Calculated properties

* CuGaS2 (space group R-3m), +3% biaxial strain in the (0001) plane: r2SCAN meta-GGA strain normal to the (0001) plane -2.249 %
* Al5P2As3 (space group R3m), -0.5% biaxial strain in the (0001) plane: DFT (PBE) strain normal to the (0001) plane 0.257 %